Relaxed structures from a DFT study of As on Se's site in free-standing monolayer 1T-HfSe2

They can include metastable forms and reference structures, such as a clean host or a free molecule. Learned potentials proposed many of the starting structures, and made any amorphous part.

A slab (AsHf36Se71, charge -1), relaxed in HSE06:
108
Lattice="22.623 0 0 -11.3115 19.5921 0 0 0 19" pbc="T T F"
Se 1.89 1.086 7.949
Se 5.649 1.079 7.913
Se 9.424 1.08 7.899
Se 13.199 1.08 7.899
Se 16.974 1.08 7.913
Se 20.733 1.086 7.95
Se 3.741 4.336 7.924
Se 7.535 4.346 7.89
Se 11.312 4.346 7.885
Se 15.088 4.346 7.889
Se 18.883 4.336 7.923
Se 0.001 4.359 7.949
Se -1.874 7.618 7.911
Se 1.874 7.618 7.911
Se 5.647 7.618 7.888
Se 9.423 7.617 7.874
Se 13.2 7.617 7.874
Se 16.976 7.618 7.888
Se -3.762 10.887 7.897
Se 0 10.884 7.908
Se 3.762 10.887 7.897
Se 7.535 10.889 7.883
Se 11.312 10.888 7.873
Se 15.088 10.888 7.883
Se -5.65 14.157 7.898
Se -1.883 14.151 7.905
Se 1.884 14.151 7.905
Se 5.65 14.157 7.898
Se 9.423 14.159 7.889
Se 13.2 14.159 7.889
Se -7.536 17.426 7.913
Se -3.771 17.416 7.91
Se 0 17.414 7.906
Se 3.771 17.416 7.91
Se 7.537 17.426 7.913
Se 11.311 17.451 7.925
Hf 9.415 3.264 9.445
Hf 13.206 3.264 9.445
Hf -3.753 6.499 9.449
Hf 3.755 6.499 9.449
Hf 7.533 6.526 9.431
Hf 11.312 6.527 9.427
Hf 15.091 6.527 9.432
Hf -5.65 9.788 9.443
Hf 5.65 9.789 9.443
Hf 9.423 9.798 9.427
Hf 13.2 9.799 9.427
Hf -7.545 13.072 9.443
Hf 7.546 13.073 9.443
Hf 11.311 13.072 9.431
Hf 13.176 16.359 9.45
Hf 3.754 0.01 9.492
Hf 7.533 0.006 9.47
Hf 11.312 0.004 9.461
Hf 15.091 0.007 9.47
Hf 18.87 0.011 9.492
Hf 5.618 3.266 9.451
Hf 17.002 3.268 9.45
Hf 0.001 6.512 9.491
Hf -1.887 9.785 9.468
Hf 1.887 9.786 9.468
Hf -3.774 13.06 9.459
Hf 0 13.057 9.463
Hf 3.774 13.06 9.459
Hf -5.666 16.331 9.47
Hf -1.889 16.329 9.464
Hf 1.889 16.329 9.464
Hf 5.666 16.332 9.47
Hf 9.446 16.361 9.45
Hf 0.001 0.088 9.578
Hf -1.815 3.225 9.576
Hf 1.813 3.225 9.576
Se 7.548 2.185 11.01
Se 11.312 2.184 11.004
Se 15.075 2.186 11.01
Se 5.663 5.447 11.007
Se 9.428 5.449 10.992
Se 13.195 5.449 10.992
Se 16.96 5.447 11.008
Se -3.781 8.71 11.008
Se 0 8.723 11.03
Se 3.782 8.71 11.008
Se 7.547 8.706 10.991
Se 11.312 8.708 10.983
Se 15.076 8.706 10.991
Se -5.662 11.969 11.003
Se -1.888 11.976 11.018
Se 1.888 11.976 11.018
Se 5.662 11.969 11.003
Se 9.431 11.969 10.991
Se 13.192 11.968 10.991
Se -7.544 15.227 11.009
Se -3.769 15.234 11.019
Se 0 15.238 11.019
Se 3.769 15.234 11.019
Se 7.545 15.228 11.009
Se 11.312 15.229 11.008
Se -5.642 18.496 11.032
Se -1.881 18.504 11.02
Se 1.881 18.505 11.02
Se 5.642 18.496 11.032
As 0 2.18 11.127
Se 3.808 2.17 11.057
Se 18.815 2.17 11.056
Se -1.898 5.48 11.055
Se 1.899 5.48 11.055
Se -9.4 18.475 11.057
Se 9.401 18.475 11.057

A slab (AsHf36Se71, charge -2, net moment 1 μB), relaxed in r2SCAN+rVV10:
108
Lattice="22.5286 0 0 -11.2643 19.5103 0 0 0 19" pbc="T T F"
Se 5.626 1.076 7.911
Se 9.384 1.078 7.9
Se 13.144 1.077 7.899
Se 16.902 1.076 7.921
Se 3.725 4.319 7.928
Se 7.505 4.329 7.895
Se 11.265 4.33 7.895
Se 15.024 4.329 7.901
Se 18.802 4.319 7.934
Se -1.87 7.587 7.919
Se 1.867 7.587 7.911
Se 5.624 7.587 7.896
Se 9.385 7.587 7.879
Se 13.144 7.586 7.888
Se 16.902 7.586 7.897
Se -3.748 10.839 7.906
Se -0.002 10.838 7.915
Se 3.749 10.841 7.902
Se 7.504 10.843 7.897
Se 11.264 10.842 7.889
Se 15.023 10.842 7.898
Se -5.629 14.096 7.906
Se -1.877 14.091 7.903
Se 1.876 14.093 7.909
Se 5.628 14.097 7.901
Se 9.383 14.098 7.903
Se 13.143 14.096 7.897
Se -7.507 17.349 7.919
Se -3.757 17.341 7.914
Se 0.001 17.339 7.908
Se 3.756 17.343 7.918
Se 7.505 17.351 7.922
Se 11.264 17.373 7.934
Se 1.88 1.08 7.952
Se 20.645 1.081 7.954
Se -0.002 4.34 7.953
Hf 7.506 6.501 9.44
Hf 11.264 6.5 9.442
Hf 15.025 6.499 9.448
Hf 9.384 9.757 9.443
Hf 13.143 9.757 9.444
Hf 11.262 13.015 9.449
Hf 3.742 0.011 9.493
Hf 7.506 0.006 9.47
Hf 11.265 0.004 9.463
Hf 15.025 0.005 9.478
Hf 18.787 0.008 9.502
Hf 13.149 3.25 9.454
Hf 5.6 3.256 9.453
Hf 9.377 3.251 9.451
Hf 16.926 3.251 9.459
Hf 0.001 6.488 9.494
Hf 3.743 6.476 9.454
Hf 18.787 6.473 9.459
Hf -5.626 9.749 9.456
Hf -1.878 9.746 9.475
Hf 1.881 9.748 9.471
Hf 5.628 9.749 9.453
Hf -7.513 13.016 9.457
Hf -3.756 13.007 9.465
Hf 0.002 13.004 9.467
Hf 3.758 13.005 9.466
Hf 7.513 13.016 9.457
Hf -5.641 16.263 9.474
Hf -1.879 16.262 9.467
Hf 1.881 16.261 9.468
Hf 5.64 16.26 9.479
Hf 9.403 16.289 9.46
Hf 13.121 16.286 9.46
Hf 0.001 0.081 9.582
Hf -1.81 3.212 9.582
Hf 1.811 3.216 9.576
Se 7.517 2.176 11.012
Se 11.264 2.174 11.011
Se 15.014 2.177 11.018
Se 5.64 5.424 11.018
Se 9.389 5.424 11.003
Se 13.14 5.424 11.012
Se 16.892 5.423 11.02
Se -3.762 8.675 11.017
Se 0.003 8.687 11.035
Se 3.765 8.674 11.013
Se 7.515 8.67 11.005
Se 11.266 8.672 10.997
Se 15.015 8.671 11.006
Se -5.635 11.921 11.019
Se -1.878 11.927 11.024
Se 1.881 11.927 11.03
Se 5.638 11.919 11.013
Se 9.391 11.919 11.013
Se 13.14 11.919 11.007
Se -7.509 15.167 11.018
Se -3.752 15.173 11.024
Se 0.002 15.176 11.021
Se 3.753 15.172 11.028
Se 7.515 15.166 11.02
Se 11.265 15.169 11.021
Se -5.617 18.421 11.034
Se -1.872 18.428 11.029
Se 1.873 18.428 11.026
Se 5.619 18.419 11.045
As 0.005 2.171 11.121
Se 3.792 2.162 11.058
Se 18.74 2.162 11.064
Se -1.887 5.457 11.065
Se 1.891 5.455 11.058
Se -9.359 18.401 11.064
Se 9.364 18.4 11.064

A slab (AsHf36Se71, charge -2, net moment 1 μB), relaxed in r2SCAN+rVV10:
108
Lattice="22.5286 0 0 -11.2643 19.5103 0 0 0 19" pbc="T T F"
Se 5.626 1.076 7.915
Se 9.384 1.078 7.904
Se 13.144 1.077 7.899
Se 16.903 1.076 7.92
Se 3.727 4.319 7.928
Se 7.505 4.331 7.893
Se 11.264 4.332 7.893
Se 15.024 4.331 7.895
Se 18.803 4.32 7.93
Se -1.869 7.589 7.917
Se 1.869 7.588 7.909
Se 5.624 7.588 7.896
Se 9.386 7.589 7.879
Se 13.144 7.589 7.888
Se 16.903 7.589 7.894
Se -3.748 10.843 7.902
Se -0.001 10.841 7.914
Se 3.75 10.843 7.897
Se 7.505 10.845 7.896
Se 11.265 10.845 7.886
Se 15.024 10.846 7.899
Se -5.629 14.098 7.91
Se -1.876 14.093 7.906
Se 1.876 14.094 7.91
Se 5.629 14.097 7.9
Se 9.385 14.099 7.905
Se 13.144 14.098 7.901
Se -3.757 17.343 7.918
Se 0.001 17.341 7.906
Se 3.757 17.344 7.917
Se -7.505 17.351 7.922
Se 7.507 17.352 7.919
Se 11.266 17.374 7.936
Se 1.882 1.081 7.955
Se 20.647 1.081 7.954
Se 0.001 4.341 7.95
Hf 7.506 6.503 9.44
Hf 11.265 6.503 9.44
Hf 15.027 6.501 9.444
Hf 9.384 9.758 9.442
Hf 13.144 9.759 9.443
Hf 3.741 0.009 9.496
Hf 7.505 0.006 9.473
Hf 11.266 0.003 9.463
Hf 15.027 0.005 9.475
Hf 18.79 0.009 9.5
Hf 5.6 3.256 9.455
Hf 9.378 3.252 9.451
Hf 13.15 3.251 9.451
Hf 16.928 3.253 9.455
Hf -3.74 6.475 9.456
Hf 0.005 6.491 9.491
Hf 3.745 6.478 9.453
Hf -1.877 9.746 9.472
Hf 1.883 9.75 9.469
Hf -5.625 9.75 9.454
Hf 5.63 9.751 9.452
Hf -7.512 13.017 9.46
Hf -3.754 13.007 9.467
Hf 0.003 13.004 9.467
Hf 3.76 13.006 9.464
Hf 7.514 13.017 9.456
Hf 11.263 13.015 9.451
Hf -5.64 16.262 9.479
Hf -1.878 16.261 9.469
Hf 1.883 16.26 9.468
Hf 5.64 16.26 9.478
Hf 9.403 16.288 9.461
Hf 13.12 16.286 9.463
Hf 0.002 0.082 9.582
Hf -1.808 3.215 9.58
Hf 1.812 3.217 9.577
Se 7.519 2.176 11.013
Se 11.267 2.175 11.012
Se 15.016 2.177 11.014
Se 5.641 5.426 11.017
Se 9.391 5.425 11
Se 13.142 5.425 11.007
Se 16.893 5.424 11.014
Se -3.76 8.673 11.014
Se 0.004 8.687 11.036
Se 3.766 8.673 11.012
Se 7.516 8.67 11.007
Se 11.267 8.67 10.996
Se 15.016 8.67 11.007
Se -5.633 11.919 11.019
Se -1.876 11.925 11.023
Se 1.882 11.926 11.029
Se 5.639 11.919 11.011
Se 9.391 11.919 11.013
Se 13.141 11.918 11.007
Se -7.508 15.166 11.021
Se -3.749 15.171 11.03
Se 0.004 15.175 11.022
Se 3.754 15.171 11.03
Se 7.515 15.166 11.02
Se 11.266 15.169 11.026
Se -5.616 18.421 11.037
Se -1.87 18.428 11.029
Se 1.876 18.428 11.023
Se 5.62 18.419 11.042
As 0.004 2.171 11.121
Se 3.794 2.163 11.062
Se 18.74 2.163 11.063
Se -1.886 5.457 11.06
Se 1.891 5.456 11.056
Se -9.36 18.402 11.067
Se 9.365 18.401 11.063

A slab (AsHf36Se71, charge +2, net moment 1 μB), relaxed in HSE06:
108
Lattice="22.623 0 0 -11.3115 19.5921 0 0 0 19" pbc="T T F"
Se 3.85 4.4 7.835
Se 1.895 0.996 7.902
Se 5.696 1.097 7.916
Se -0.075 4.407 7.904
Se 18.661 4.474 7.852
Se 1.912 7.65 7.918
Se -1.926 7.666 7.916
Se 16.885 7.666 7.939
Se -3.792 10.899 7.933
Se 0.015 10.912 7.921
Se -5.654 14.123 7.933
Se 13.195 14.056 7.94
Se -1.864 14.162 7.926
Se 11.319 17.194 7.858
Se -7.522 17.355 7.915
Se -3.739 17.414 7.92
Se 9.452 1.106 7.963
Se 13.226 1.108 7.985
Se 17.055 1.089 8.038
Se 7.539 4.36 7.983
Se 11.294 4.361 8
Se 15.03 4.374 7.993
Se 5.659 7.615 7.984
Se 9.407 7.609 8.012
Se 13.156 7.617 8.002
Se 3.798 10.898 7.965
Se 7.539 10.867 8.002
Se 11.289 10.851 8.003
Se 15.048 10.865 7.958
Se 9.418 14.096 7.996
Se 1.915 14.169 7.951
Se 5.688 14.165 7.988
Se 0.032 17.431 7.95
Se 3.812 17.439 7.98
Se 7.585 17.49 8.04
Se 20.987 1.234 8.368
Hf 2.009 3.335 9.221
Hf 20.466 3.678 9.436
Hf 0.012 6.62 9.428
Hf 11.536 19.155 9.441
Hf -7.457 19.557 9.426
Hf 15.075 0.01 9.535
Hf 5.701 3.249 9.525
Hf 3.78 6.578 9.527
Hf 18.743 6.709 9.487
Hf -5.687 9.847 9.518
Hf 1.886 9.836 9.49
Hf -1.877 9.852 9.462
Hf -7.512 13.009 9.518
Hf -3.743 13.077 9.479
Hf 0.016 13.088 9.493
Hf 3.773 13.07 9.523
Hf 13.296 16.143 9.488
Hf -5.603 16.305 9.462
Hf -1.854 16.327 9.492
Hf 1.904 16.337 9.516
Hf 5.661 16.315 9.537
Hf -3.735 19.572 9.488
Hf 0.009 19.59 9.521
Hf 9.435 3.263 9.553
Hf 13.169 3.276 9.566
Hf 16.883 3.3 9.559
Hf 7.532 6.526 9.574
Hf 11.284 6.53 9.58
Hf 15.024 6.552 9.569
Hf 5.658 9.805 9.555
Hf 9.412 9.773 9.581
Hf 13.17 9.781 9.571
Hf 7.536 13.033 9.569
Hf 11.301 13.001 9.571
Hf 9.415 16.238 9.562
Hf 7.505 19.57 9.701
As -0.397 1.95 10.435
Se 3.653 2.181 10.948
Se 1.831 5.337 10.949
Se -0.005 8.729 11.033
Se -1.872 11.99 11.048
Se -3.749 15.242 11.047
Se -5.639 18.489 11.031
Se 7.51 2.149 11.082
Se 11.296 2.162 11.11
Se 15.072 2.183 11.118
Se 18.849 2.302 11.092
Se 5.608 5.414 11.081
Se 9.402 5.423 11.129
Se 13.18 5.444 11.133
Se 16.96 5.5 11.079
Se -1.912 5.592 11.07
Se 3.731 8.694 11.084
Se 7.513 8.695 11.13
Se 11.298 8.7 11.14
Se 15.085 8.73 11.106
Se -3.769 8.771 11.071
Se -5.629 11.989 11.081
Se 1.884 11.984 11.068
Se 5.635 11.967 11.112
Se 9.419 11.957 11.135
Se 13.218 11.964 11.107
Se -7.485 15.208 11.071
Se 0.015 15.247 11.065
Se 7.541 15.228 11.12
Se 11.36 15.204 11.081
Se 3.784 15.253 11.089
Se -9.306 18.405 11.073
Se 9.533 18.441 11.095
Se -1.876 18.497 11.066
Se 1.904 18.509 11.087
Se 5.654 18.503 11.165

A slab (AsHf36Se71, charge +1, net moment 2 μB), relaxed in HSE06:
108
Lattice="22.623 0 0 -11.3115 19.5921 0 0 0 19" pbc="T T F"
Se 1.917 1.071 7.817
Se 20.707 1.071 7.816
Se 0.001 4.39 7.817
Se 16.942 1.104 7.95
Se 3.82 4.383 7.907
Se 18.804 4.383 7.906
Se 7.542 17.385 7.95
Se 11.312 17.359 7.906
Se 5.682 1.104 7.951
Se 9.433 1.106 8.008
Se 13.19 1.106 8.008
Se 7.553 4.37 8.019
Se 11.311 4.368 8.043
Se 15.07 4.37 8.018
Se -1.912 7.634 7.95
Se 1.912 7.634 7.951
Se 5.676 7.622 8.019
Se 16.947 7.622 8.018
Se -3.789 10.882 8.008
Se 0 10.888 7.984
Se 3.789 10.882 8.009
Se 7.553 10.878 8.044
Se 15.07 10.878 8.043
Se -5.667 14.135 8.008
Se -1.89 14.147 7.998
Se 1.89 14.147 7.998
Se 5.668 14.135 8.008
Se 9.434 14.131 8.018
Se 13.189 14.131 8.018
Se -7.541 17.385 7.951
Se -3.768 17.414 7.984
Se 0 17.42 7.997
Se 3.768 17.414 7.983
Se 9.432 7.623 8.061
Se 13.191 7.623 8.061
Se 11.312 10.879 8.061
Hf 1.896 3.272 9.316
Hf 20.729 3.271 9.315
Hf 11.312 19.581 9.316
Hf 7.536 19.589 9.45
Hf 5.662 3.26 9.534
Hf 16.962 3.261 9.533
Hf -3.769 6.538 9.533
Hf 0 6.537 9.45
Hf 3.769 6.539 9.535
Hf -1.882 9.801 9.538
Hf 1.882 9.801 9.538
Hf -9.419 16.324 9.533
Hf -5.65 16.328 9.538
Hf 5.65 16.328 9.537
Hf 9.419 16.324 9.534
Hf -7.536 19.589 9.451
Hf -3.768 19.587 9.538
Hf 3.769 19.587 9.537
Hf 9.428 3.264 9.59
Hf 13.195 3.264 9.589
Hf 7.542 6.532 9.609
Hf 11.312 6.533 9.624
Hf 15.081 6.532 9.608
Hf -5.655 9.799 9.59
Hf 5.655 9.799 9.591
Hf 9.428 9.795 9.624
Hf 13.195 9.795 9.624
Hf -7.538 13.061 9.59
Hf -3.767 13.063 9.562
Hf 0 13.064 9.552
Hf 3.768 13.063 9.562
Hf 7.539 13.061 9.59
Hf 11.312 13.06 9.608
Hf -1.883 16.326 9.552
Hf 1.884 16.326 9.551
Hf 0 19.589 9.562
Se 3.665 2.18 11.001
Se 18.958 2.18 10.999
Se -1.835 5.349 11
Se 1.835 5.35 11.001
Se -9.482 18.594 11.001
Se 9.482 18.594 11
As -0.001 2.178 11.113
Se 7.503 2.168 11.113
Se 11.312 2.166 11.14
Se 15.121 2.168 11.112
Se 5.616 5.419 11.11
Se 17.008 5.419 11.109
Se -3.743 8.679 11.113
Se 0 8.663 11.067
Se 3.743 8.68 11.113
Se -5.646 11.979 11.14
Se -1.88 11.962 11.109
Se 1.88 11.962 11.109
Se 5.646 11.979 11.14
Se -3.778 15.248 11.109
Se 0 15.239 11.11
Se 3.778 15.249 11.109
Se -7.552 15.276 11.113
Se 7.552 15.277 11.112
Se 11.312 15.285 11.109
Se -5.695 18.526 11.067
Se -1.897 18.505 11.109
Se 1.898 18.505 11.108
Se 5.695 18.527 11.066
Se 9.415 5.429 11.164
Se 13.208 5.429 11.164
Se 7.524 8.705 11.164
Se 11.312 8.708 11.184
Se 15.099 8.705 11.164
Se 9.42 11.99 11.164
Se 13.203 11.99 11.164

A slab (AsHf36Se71, charge +1), relaxed in HSE06:
108
Lattice="22.623 0 0 -11.3115 19.5921 0 0 0 19" pbc="T T F"
Se 3.764 4.349 7.802
Se 1.91 0.919 7.875
Se 5.685 1.069 7.875
Se 9.454 1.09 7.914
Se 7.525 4.343 7.905
Se 11.301 4.352 7.945
Se 18.724 4.438 7.948
Se -0.135 4.458 7.874
Se 5.64 7.61 7.903
Se 9.412 7.611 7.934
Se -1.946 7.667 7.92
Se 1.883 7.655 7.872
Se 16.908 7.652 7.939
Se -3.793 10.899 7.916
Se 0.006 10.912 7.894
Se 3.786 10.909 7.912
Se 7.535 10.877 7.944
Se 15.056 10.87 7.935
Se -5.655 14.125 7.918
Se 13.195 14.083 7.942
Se -1.866 14.162 7.899
Se 1.916 14.175 7.921
Se -7.53 17.339 7.924
Se -3.745 17.408 7.897
Se 0.037 17.43 7.921
Se 13.248 1.098 7.963
Se 15.062 4.363 7.99
Se 13.173 7.616 7.96
Se 11.297 10.867 7.961
Se 9.425 14.128 7.992
Se 5.69 14.19 7.963
Se 11.321 17.261 7.951
Se 3.829 17.449 7.98
Se 17.097 1.083 8.089
Se 7.601 17.529 8.09
Se 21.033 1.259 8.52
Hf 1.847 3.244 9.239
Hf 5.632 3.251 9.433
Hf 3.747 6.518 9.43
Hf 0.014 6.608 9.415
Hf -1.873 9.849 9.45
Hf -7.467 19.565 9.418
Hf 11.321 0.006 9.488
Hf 15.089 0.021 9.547
Hf 9.415 3.262 9.483
Hf 13.179 3.275 9.525
Hf 7.51 6.513 9.468
Hf 11.276 6.523 9.508
Hf 15.028 6.542 9.544
Hf 18.755 6.693 9.513
Hf 1.893 9.823 9.455
Hf 5.648 9.788 9.481
Hf 9.401 9.769 9.508
Hf 13.167 9.779 9.529
Hf 16.939 9.842 9.499
Hf 7.541 13.042 9.526
Hf 11.294 13.009 9.546
Hf 15.107 13.014 9.502
Hf -3.744 13.077 9.457
Hf 0.021 13.088 9.46
Hf 3.78 13.066 9.487
Hf 13.288 16.161 9.517
Hf -5.604 16.311 9.453
Hf -1.852 16.332 9.462
Hf 1.913 16.343 9.492
Hf 5.677 16.322 9.548
Hf -3.744 19.585 9.458
Hf 16.922 3.294 9.603
Hf -2.081 3.664 9.582
Hf 9.429 16.275 9.605
Hf -11.062 19.226 9.583
Hf 7.535 19.588 9.806
As -0.3 2.004 10.608
Se 3.656 2.182 10.928
Se 1.833 5.342 10.926
Se 7.49 2.17 11.009
Se 5.601 5.412 10.997
Se 9.384 5.429 11.046
Se 0.007 8.748 11.01
Se 3.739 8.668 11.007
Se 7.507 8.678 11.046
Se -1.867 12 11.024
Se 1.89 11.985 11.028
Se -3.738 15.24 11.025
Se 0.016 15.247 11.032
Se -5.617 18.49 11.014
Se -1.872 18.502 11.031
Se 11.276 2.173 11.056
Se 15.033 2.188 11.116
Se 13.159 5.448 11.088
Se 16.943 5.521 11.099
Se -1.885 5.653 11.134
Se 11.283 8.691 11.075
Se 15.074 8.733 11.076
Se -3.771 8.789 11.068
Se 5.633 11.944 11.055
Se 9.412 11.937 11.089
Se -5.627 11.989 11.06
Se 13.214 11.952 11.077
Se -7.47 15.197 11.071
Se 3.776 15.242 11.067
Se 7.526 15.19 11.117
Se 11.367 15.178 11.101
Se -9.244 18.399 11.137
Se 1.892 18.507 11.067
Se 18.795 2.312 11.179
Se 9.514 18.387 11.181
Se 5.633 18.491 11.198

A slab (AsHf36Se71, net moment 1 μB), relaxed in HSE06:
108
Lattice="22.623 0 0 -11.3115 19.5921 0 0 0 19" pbc="T T F"
Se 1.885 1.033 7.923
Se 5.664 1.075 7.93
Se 9.434 1.085 7.948
Se -0.048 4.381 7.922
Se 3.782 4.36 7.888
Se 7.545 4.353 7.933
Se 1.878 7.633 7.929
Se 5.657 7.624 7.933
Se 9.428 7.621 7.948
Se 3.771 10.894 7.948
Se 13.209 1.089 7.966
Se 16.994 1.088 7.998
Se 11.314 4.353 7.955
Se 15.083 4.356 7.976
Se 18.826 4.378 7.983
Se -1.907 7.634 7.957
Se 13.197 7.62 7.965
Se 16.958 7.629 7.974
Se -3.777 10.889 7.967
Se -0.004 10.893 7.954
Se 7.542 10.887 7.955
Se 11.312 10.884 7.966
Se 15.08 10.883 7.971
Se -5.655 14.142 7.967
Se 9.428 14.15 7.976
Se 13.2 14.137 7.975
Se -1.884 14.151 7.962
Se 1.889 14.155 7.96
Se 5.663 14.161 7.966
Se -7.54 17.39 7.958
Se -3.766 17.408 7.954
Se 0.006 17.416 7.96
Se 3.782 17.422 7.973
Se 7.554 17.439 7.998
Se 11.319 17.38 7.985
Se 20.775 1.11 8.067
Hf 1.868 3.256 9.418
Hf 7.544 0 9.503
Hf 11.313 0.003 9.516
Hf 15.085 0.007 9.533
Hf 5.639 3.262 9.47
Hf 9.421 3.265 9.502
Hf 13.197 3.268 9.523
Hf -0.002 6.545 9.488
Hf 3.759 6.519 9.47
Hf 7.532 6.525 9.491
Hf 11.304 6.528 9.513
Hf 15.073 6.534 9.531
Hf -3.784 6.554 9.538
Hf -5.66 9.802 9.531
Hf -1.884 9.806 9.516
Hf 1.887 9.799 9.503
Hf 5.653 9.792 9.502
Hf 9.42 9.791 9.513
Hf 13.191 9.793 9.528
Hf -7.538 13.054 9.532
Hf -3.767 13.064 9.524
Hf 0.005 13.067 9.516
Hf 3.773 13.061 9.516
Hf 7.543 13.061 9.523
Hf 11.31 13.052 9.532
Hf -9.412 16.304 9.539
Hf -5.646 16.323 9.517
Hf -1.879 16.328 9.516
Hf 1.893 16.331 9.52
Hf 5.663 16.326 9.534
Hf -7.53 19.583 9.489
Hf 18.854 0.001 9.596
Hf -1.901 3.328 9.553
Hf 16.968 3.273 9.552
Hf 9.433 16.324 9.552
Hf -11.265 19.547 9.554
As -0.012 2.171 11.018
Se 3.743 2.185 11.024
Se 7.521 2.182 11.047
Se 1.878 5.415 11.023
Se 5.639 5.433 11.035
Se 3.765 8.688 11.047
Se 11.298 2.179 11.07
Se 15.065 2.179 11.092
Se 18.836 2.202 11.111
Se 9.412 5.44 11.061
Se 13.185 5.443 11.08
Se -1.875 5.495 11.092
Se 16.959 5.458 11.097
Se -3.769 8.727 11.089
Se 0.007 8.711 11.062
Se 7.532 8.697 11.061
Se 11.301 8.702 11.075
Se 15.076 8.711 11.088
Se -5.65 11.976 11.089
Se -1.879 11.977 11.079
Se 1.889 11.971 11.069
Se 5.651 11.96 11.07
Se 9.421 11.962 11.081
Se 13.196 11.966 11.088
Se -7.524 15.23 11.09
Se -3.763 15.242 11.079
Se 0.003 15.24 11.076
Se 3.77 15.236 11.08
Se 7.534 15.222 11.093
Se 11.321 15.223 11.098
Se -9.375 18.486 11.093
Se -5.649 18.508 11.063
Se -1.885 18.508 11.07
Se 1.883 18.504 11.08
Se 5.646 18.498 11.111
Se 9.439 18.477 11.112

A slab (AsHf36Se71, charge +2, net moment 1 μB), relaxed in rev-vdW-DF2:
108
Lattice="22.4991 0 0 -11.2495 19.4848 0 0 0 19" pbc="T T F"
Se 1.912 0.951 7.849
Se 3.79 4.354 7.816
Se 5.663 1.084 7.879
Se 9.399 1.097 7.923
Se 7.491 4.331 7.941
Se -0.099 4.427 7.856
Se 18.601 4.422 7.891
Se -1.928 7.627 7.907
Se 1.894 7.609 7.883
Se 5.621 7.569 7.942
Se 16.805 7.613 7.93
Se -3.774 10.838 7.917
Se 0.009 10.848 7.894
Se 3.774 10.838 7.925
Se 14.968 10.806 7.938
Se -5.625 14.044 7.915
Se 13.121 13.993 7.927
Se -1.858 14.081 7.897
Se 1.902 14.091 7.915
Se 11.255 17.143 7.884
Se -7.482 17.248 7.902
Se -3.724 17.315 7.892
Se 0.03 17.334 7.914
Se 13.16 1.103 7.953
Se 16.972 1.085 8.028
Se 11.234 4.334 7.965
Se 14.963 4.346 7.978
Se 9.357 7.567 7.969
Se 13.09 7.573 7.973
Se 7.495 10.81 7.965
Se 11.229 10.797 7.972
Se 9.369 14.033 7.976
Se 5.659 14.093 7.953
Se 3.794 17.345 7.95
Se 7.55 17.405 8.026
Se 20.883 1.235 8.419
Hf 1.893 3.258 9.227
Hf 0.013 6.573 9.422
Hf -7.424 19.457 9.417
Hf 11.255 0.001 9.501
Hf 14.998 0.015 9.528
Hf 5.623 3.231 9.493
Hf 9.371 3.245 9.53
Hf -2.09 3.637 9.524
Hf 3.735 6.501 9.495
Hf 7.476 6.481 9.538
Hf 18.652 6.656 9.507
Hf 5.62 9.741 9.531
Hf -1.863 9.795 9.466
Hf 1.877 9.772 9.478
Hf 16.846 9.787 9.519
Hf 15.024 12.943 9.517
Hf -3.723 13.005 9.475
Hf 0.019 13.015 9.478
Hf 3.754 12.994 9.502
Hf 13.216 16.073 9.501
Hf -5.573 16.221 9.462
Hf -1.843 16.24 9.477
Hf 5.637 16.229 9.528
Hf 1.899 16.251 9.499
Hf -11.016 19.106 9.511
Hf -3.722 19.472 9.475
Hf 13.107 3.256 9.551
Hf 16.822 3.277 9.581
Hf 11.217 6.49 9.556
Hf 14.945 6.508 9.565
Hf 9.354 9.717 9.556
Hf 13.095 9.726 9.56
Hf 11.233 12.937 9.563
Hf 7.499 12.971 9.551
Hf 9.375 16.179 9.577
Hf 7.472 19.469 9.725
As -0.29 1.995 10.558
Se 3.628 2.164 10.963
Se 1.814 5.305 10.965
Se 0.002 8.69 11.046
Se -5.598 18.389 11.042
Se 7.457 2.143 11.071
Se 11.226 2.149 11.105
Se 14.973 2.164 11.133
Se 5.572 5.381 11.074
Se 9.342 5.393 11.119
Se 13.098 5.412 11.137
Se 16.859 5.475 11.112
Se -1.878 5.588 11.131
Se 3.71 8.633 11.073
Se 7.467 8.641 11.12
Se 11.227 8.647 11.137
Se -3.748 8.726 11.097
Se 14.995 8.682 11.117
Se -5.599 11.923 11.097
Se -1.859 11.93 11.06
Se 1.877 11.919 11.068
Se 5.6 11.895 11.106
Se 9.362 11.886 11.136
Se 13.141 11.894 11.116
Se -7.442 15.124 11.093
Se 7.487 15.134 11.132
Se 11.297 15.112 11.108
Se -3.722 15.158 11.059
Se 0.014 15.163 11.066
Se 3.758 15.164 11.088
Se -9.225 18.313 11.123
Se 9.455 18.317 11.146
Se -1.864 18.398 11.066
Se 1.886 18.405 11.088
Se 18.712 2.275 11.151
Se 5.608 18.392 11.184
